Computed values

gaseous V(O)H2 (name: dihydridooxovanadium) was studied in ωB97M-V without VV10//ωB97X-D3(BJ) (remark: not checked against measurements), where its isotropic static electronic polarizability equals 6.19 Å3.
Within ωB97M-V without VV10//ωB97X-D3(BJ), gaseous CFClI2 (name: chlorofluorodiiodomethane) (remark: not checked against measurements) is found to have an isotropic static electronic polarizability of 14.4 Å3.
gaseous GaI3 (name: gallium triiodide) was studied in ωB97M-V without VV10//ωB97X-D3(BJ) (remark: not checked against measurements), where its isotropic static electronic polarizability equals 20.3 Å3.
gaseous Ga(OiPr) (name: isopropoxogallium) was studied in ωB97M-V without VV10//ωB97X-D3(BJ) (remark: not checked against measurements), where its isotropic static electronic polarizability equals 11.3 Å3.
gaseous Ti(OMe)3 (name: trimethoxotitanium) was studied in ωB97M-V without VV10//ωB97X-D3(BJ) (remark: not checked against measurements), where its isotropic static electronic polarizability equals 13.9 Å3.
Within ωB97M-V without VV10//ωB97X-D3(BJ), gaseous GaCl3(C2H4) (name: trichloro(ethylene)gallium) (remark: not checked against measurements) is found to have an isotropic static electronic polarizability of 14.1 Å3.
Within ωB97M-V without VV10//ωB97X-D3(BJ), gaseous thd (name: the neutral radical of the 2,2,6,6-tetramethyl-3,5-heptanedionato ligand) (remark: not checked against measurements) is found to have an isotropic static electronic polarizability of 20.9 Å3.
gaseous MoMe (name: methylmolybdenum) was studied in ωB97M-V without VV10//ωB97X-D3(BJ) (remark: not checked against measurements), where its isotropic static electronic polarizability equals 12.1 Å3.
gaseous GaF2 (name: gallium difluoride) was studied in ωB97M-V without VV10//ωB97X-D3(BJ) (remark: not checked against measurements), where its isotropic static electronic polarizability equals 4.45 Å3.
gaseous ZnH(NHtBu) (name: (tert-butylamido)hydridozinc) was studied in ωB97M-V without VV10//ωB97X-D3(BJ) (remark: not checked against measurements), where its isotropic static electronic polarizability equals 12.8 Å3.
Within ωB97M-V without VV10//ωB97X-D3(BJ), gaseous SO2F2 (name: sulfuryl fluoride) (remark: not checked against measurements) is found to have an isotropic static electronic polarizability of 4.19 Å3.
gaseous Fe(OH)2 (name: dihydroxoiron) was studied in ωB97M-V without VV10//ωB97X-D3(BJ) (remark: not checked against measurements), where its isotropic static electronic polarizability equals 5.23 Å3.